Calculations on the reaction Si-N + H2S → Si-SH + H-N of one molecule with one Si-N bond in non-crystalline SiCN hydrogenated to 39 at.% H (cell formula Si36N22C28H54) (at one 1.79 Å bond picked for a low product, with the attacked Si bonded to 4 N, and the leaving N to 3 Si at angles of 112° and 127° to the bond) with transition-state theory on r2SCAN+rVV10 (remark: not checked against measurements; the glass is a bond-switching model; no tunnelling or back reaction) yield a decadic logarithm of the kinetic prefactor in s⁻¹ with the zero-point vibrational term at 900 °C of 11.1.
With r²SCAN, we obtain for a freestanding 1.17-nm-thick (10-10)-oriented thin film of Ru (P63/mmc) (10 atomic layers, both faces Ru-terminated and cut 0.78 Å above the next layer, with 8.7 O atoms/nm² adsorbed in an ordered layer on the top face) (remark: not checked against measurements; magnetic here, unlike the bulk, perhaps spuriously) an oxygen adsorption energy ΔE_ads per adatom (referenced to ½ O2, negative if favorable, without zero-point correction) of -2.63 eV.
Calculations on the gas-phase reaction SiH3(NsBu2) + NH3 → SiH3(NH2) + HNsBu2 with CCSD(T)//PBE0-D3(BJ) (remark: not checked against measurements; the barrier from the reactants' complex may be much higher) yield a one-step activation enthalpy at 298 K relative to the separated reactants of 119.6 kJ/mol.
With transition-state theory on ωB97M-V//r2SCAN+rVV10 with a CCSD(T) cluster correction, we obtain for the etch step (*N)2(*NH)SiF + HF(g) → (*N)(*NH)SiF2 + *NH (HF breaking the Si-N back bond (to *N), with a neighbouring group of the surface as the proton's relay) on β-Si3N4(0001) with 6.0 × 10^14 cm⁻² NH2 and 6.0 × 10^14 cm⁻² NH (1.50 nm² cell) (remark: r2SCAN+rVV10 missed its lab check on barriers) a log10 of the reaction rate per free site (s⁻¹) from the gas at 1 Torr and 250 °C of -14.1, a log10 of the reaction rate per free site (s⁻¹) from the gas at 1 Torr and 600 °C of -7.5, a log10 k_ads→TS (s⁻¹) at 25 °C, adsorbed state as reactant of -26.8, a log10 k_ads→TS (s⁻¹) at 250 °C, adsorbed state as reactant of -9.9 and a log10 k_ads→TS (s⁻¹) at 600 °C, adsorbed state as reactant of -0.9.